Calculated properties

the gas-phase reaction SiCl3(dmp) → SiCl3 + dmp, dmp: 3-dimethylaminopropyl by ωB97M(2)//PBE0-D3(BJ) (remark: not checked against measurements) => bond dissociation enthalpy at 298 K 396.1 kJ/mol
adsorbate-free MgO(100), reaction Mg(Me2amd)2* + 2 H* (on O) → Mg vacancy holding 2 H + Mg(Me2amd)2(g) (Me2amd = N,N'-dimethylacetamidinate) at a top Mg atom (originally bonded to 5 O), lateral cell area of 1.41 nm² by rev-vdW-DF2//r²SCAN+rVV10 (remark: not checked against measurements; a state may be metastable) => desorption energy of the etch product 2.40 eV
disordered RuO2 layer on Ru(0001), with 3.8 OH per nm² (a model of ruthenium's native oxide), RuO4 adsorbed, lateral cell area: 1.57 nm² by RPBE//r²SCAN+rVV10 (remark: not checked against measurements; a structure isn't fully relaxed; includes a rearrangement of the surface; its electronic state is in doubt; one patch of a glass that a learned potential made) => molecular adsorption energy (negative if bound) 0.29 eV
aluminium nitride, C_N-v_Al, ground-state structure at each charge state q by HSE06 (remark: not checked against measurements) => lowest principal value of the elastic dipole (positive if it expands the crystal) (charge -2, Fermi level at the valence band top) -12.7 eV, middle principal value of the elastic dipole (positive if it expands the crystal) (charge -2, Fermi level at the valence band top) 21.3 eV, highest principal value of the elastic dipole (positive if it expands the crystal) (charge -2, Fermi level at the valence band top) 21.3 eV
OH-terminated amorphous HfO2 (6.7 OH nm⁻²), tetrakis(tert-butoxo)hafnium adsorbed on a full inhibitor layer of acetic acid (bound by AcOH + OH* → C2H3O2* + H2O; 6.7 per nm²), less one molecule per cell,, lateral cell area: 1.19 nm² by transition-state theory on optB88-vdW//r²SCAN+rVV10 (remark: not checked against measurements; crowded by its periodic images; one patch of a glass that a learned potential made; with estimated vibrations) => Arrhenius activation energy of molecular desorption (250 °C) 1.36 eV, log10 of the rate constant of molecular desorption in s⁻¹ (150 °C) 6.0, log10 of the rate constant of molecular desorption in s⁻¹ (250 °C) 9.1, log10 of the rate constant of molecular desorption in s⁻¹ (350 °C) 11.2
zirconium trialuminide (space group Pm-3m, cubic), 0.2 at% Al above stoichiometry by RPBE + transition-state theory with r²SCAN vibrations (remark: the same calculation in r2SCAN missed its lab check on diffusion in compounds; a lower path may exist) => Arrhenius activation energy at 300 °C of the net-transport (not tracer) diffusivity of whole formula units 3.15 eV, log10 of the net-transport (not tracer) diffusivity of whole formula units in cm²/s at 100 °C -39.9, log10 of the net-transport (not tracer) diffusivity of whole formula units in cm²/s at 300 °C -25.6, log10 of the net-transport (not tracer) diffusivity of whole formula units in cm²/s at 400 °C -21.5
Cp adsorbed on Al-terminated θ-CuAl2(001) precovered with 10.9 Al per nm², simulation cell of 1.46 nm² in the surface plane by rev-vdW-DF2 => net Bader charge on the adsorbate -0.77 e, work function change on adsorption -0.28 eV, highest harmonic wavenumber of the adsorbate 3138 cm-1
NO + holey h-BN system (one molecule on a free-standing single layer, six atoms of one ring removed, 6 rim atoms bearing one H apiece) by rev-vdW-DF2 on r²SCAN+rVV10 geometries (remark: r2SCAN+rVV10 missed its lab check on the few such cases measured; bonds of the sheet break open; the molecule pulls one of the sheet's atoms from its place; one such state, which may not be the lowest) => energy relative to the free gas (dissociated and chemisorbed) -1.46 eV
the reaction SiCl2CH3* → CH3* + SiCl2* on Si-terminated TaSi2(10-12) by harmonic transition-state theory on RPBE//rev-vdW-DF2 => log10 of the forward rate constant in s⁻¹ (200 °C) 3.9, log10 of the forward rate constant in s⁻¹ (300 °C) 5.4, log10 of the forward rate constant in s⁻¹ (400 °C) 6.4, log10 of the backward rate constant in s⁻¹ (300 °C, per site at unit coverages) 6.7
ordered Hf0.5Zr0.5O2 (space group Pc, monoclinic), Al_Hf center, polar orthorhombic phase, Hf and Zr in alternate (001) planes, charge -1, atom: Hf with 7 O at 2.01 to 2.29 Å, 3.7 Å from the defect by r²SCAN => Bader charge of Hf (ground state) 2.65 e, change in the Bader charge of Hf (from the perfect crystal) -0.01 e
Al2O3(0001) (α phase, bare surface), reaction Al* + 3 HCl(g) + 2 NH3(g) → Al vacancy holding 3 H + AlCl3(NH3)2(g) at a top Al atom (originally bonded to 3 O), lateral cell area of 1.37 nm² by rev-vdW-DF2//r²SCAN+rVV10 (remark: not checked against measurements) => overall reaction energy per atom removed -3.66 eV
amorphous oxide of In and Ga in the atomic ratio 1:5, metal with a share of the trapped electrons at an O vacancy (charge 0) by LAK ΔSCF on r²SCAN geometries (remark: not checked against measurements; a learned potential made the glass) => core-level In 3d binding-energy shift (relative to its element's mean in the defect-free film, mean over 4 sites where that is In) -0.41 eV, core-level In 3d binding-energy shift (relative to its element's mean in the defect-free film, lowest of 4 sites where that is In) -0.71 eV, core-level In 3d binding-energy shift (relative to its element's mean in the defect-free film, highest of 4 sites where that is In) -0.03 eV, scatter (1σ) of the core-level In 3d binding-energy shift (over 4 sites where that is In) 0.28 eV